{"formula": "Sn3GeSi", "sg": "R3m", "case": "+5.4% shear strain between [1-100] and [0001]", "xc": "PBEsol", "lowest q = 0 optical phonon frequency ν_opt (minus sign if imaginary) [cm⁻¹]": 27.40}
{"formula": "AlBAs2", "sg": "R3m", "xc": "CHGNet 0.3.0 (machine-learned potential)", "lowest q = 0 optical phonon frequency ν_opt (minus sign if imaginary) [cm⁻¹]": 51.50}
{"formula": "Ti5Al2", "sg": "C2/m", "case": "at 12 GPa", "xc": "r2SCAN", "lowest q = 0 optical phonon frequency ν_opt (minus sign if imaginary) [cm⁻¹]": 173.3}
{"formula": "CaAl2S4 (calcium thioaluminate)", "sg": "Cccm", "xc": "r2SCAN", "lowest q = 0 optical phonon frequency ν_opt (minus sign if imaginary) [cm⁻¹]": 69.58, "mean κ_lat (T = 300 K) [W/(m·K)]": 3.500, "mean κ_lat of the monoisotopic crystal at T = 300 K [W/(m·K)]": 3.528}